compound & space group & system & theory & remark & result \\
\hline
CuMgAs & P4/nmm & neutral As self-interstitial (As(i)), 24-atom supercell & PBEsol & - & near-Fermi-level density of states (DOS, window half-width ≈ 0.4 eV) 0.136 states/eV per atom \\
ordered Ge0.5SiSn0.5C & P3m1 & - & PBEsol & - & lattice parameter a 3.484 angstrom; c 8.755 angstrom; density 4.900 g/cm3; average nearest-neighbor distance 1.991 angstrom; minimum nearest-neighbour distance 1.862 angstrom \\
NiFeB(1 1 0) surface & Fmmm & 7.1 Å slab & r²SCAN & doubtful: it includes the strain energy of another functional's geometry & γ_surf 2.38 J/m^2 \\
bcc Fe & Im-3m & neutral H interstitial, 32-atom cell & PBEsol & - & near-Fermi-level density of states (DOS, window half-width ≈ 0.4 eV) 0.889 states/eV per atom; DOS spin polarization near EF 32.53 %; net magnetic moment of the simulation cell (spin only) 68.01 μB \\
Ga3In9Se6Te5S & P31m & - & PET-OMat-S (machine-learned potential) & doubtful: it includes the strain energy of another functional's geometry & ΔEf -0.42 eV atom⁻¹ \\
ordered W0.5Mo0.5Se2 & P-6m2 & neutral W on the Mo site (W(Mo)), referenced to the elemental phases, 24 atoms per supercell, biaxial ε∥ = +0.75% in (0001) & PET-MAD-S 1.6+D3(BJ) (machine-learned potential) & - & energy of formation 0.37 eV \\
ordered W0.25Mo0.75S2 & Cm & two-dimensional (2D) nanosheet, 1 ML & PBE+D3(BJ) & - & ΔEf -0.90 eV atom⁻¹ \\
w-boron nitride(10-10) surface & - & 11.0 Å slab & PBEsol & - & γ_surf 2.28 J/m^2 \\
Be2CaGe2(1 0 0) surface & P4/nmm & 12.1 Å slab & PBE & - & average nearest-neighbor distance 2.469 angstrom; slab thickness d between the centres of the outermost atoms 10.39 angstrom; minimum nearest-neighbour distance 2.270 angstrom \\
Pb4CdSnTe6 & P-3m1 & In substituting for Pb (site 2 of 2), 1 in 12 & PBE & - & substitution energy E_sub 0.39 eV \\
Zn3S2Se & Cm & neutral S vacancy (V(S)) (site 4 of 4), 36-atom supercell & HSE06@PBE & - & calculated maximum bandgap in the neighbourhood of the Fermi energy 2.393 eV; calculated HOMO-LUMO gap 2.393 eV \\
RuCoSi2 & P4/mmm & (110) surface, 4.1 Å film & PBE & - & E_vac − EF 4.98 eV \\